DFT results

| Compound | Symmetry | System | Theory | Remark | Isotropic hyperfine interaction with the ²⁹Si nucleus [MHz] | Axial spin-dipolar term b of the ²⁹Si A-tensor (A∥ = a_iso + 2b) [MHz] |
|---|---|---|---|---|---|---|
| diamond cubic silicon | Fd-3m, No. 227 | Te on a lattice site paired with Pt on a lattice site, charge +1, spin 1/2, about Cs symmetry, nucleus: Si with 4 Si at 2.35 to 2.36 Å, 5.88 Å from the atom with the most spin, mean of 2 alike | DD-PBE0 on HSE06 geometries | the isotropic part lacks core polarization | -22.9 | -4.10 |
| 4H-silicon carbide | - | F at an interstitial site paired with Si-site Sc, 4H polytype, charge -1, spin 1/2, on the quasi-cubic site of Si, about C1 symmetry, nucleus: Si with 4 C at 1.81 to 1.88 Å, 1.81 Å from the atom with the most spin | hybrid DFT (HSE06) | this charge is never the stable one; the isotropic part lacks core polarization | 30.4 | -1.88 |
| zincblende SiGe | - | Cr at an interstitial site, an ordered alloy, charge +1, spin 5/2, about Td symmetry, nucleus: Si with 4 Ge at 2.39 to 2.47 Å and 1 Cr at 2.51 Å, 2.51 Å from the atom with the most spin, mean of 4 alike | DD-PBE0 on HSE06 geometries | the isotropic part lacks core polarization | 7.26 | 0.65 |
| β-Si3N4 | P63/m | B on Si's site next to Si on N's site, charge +1, spin 1/2, on the N site with 3 Si at a mean 1.73 Å, about C1 symmetry, nucleus: Si with 3 N at 1.70 to 1.73 Å and 1 Si at 2.21 Å, 2.21 Å from the atom with the most spin | PBEsol on HSE06 geometries | the isotropic part lacks core polarization | -24.0 | -3.18 |